DFT results

compound  symmetry  case  theory  computed minimum direct energy gap [eV]
BClBrI  P2₁/m, #11  +1% isotropic strain within the (010) plane  HSE06+D3  4.731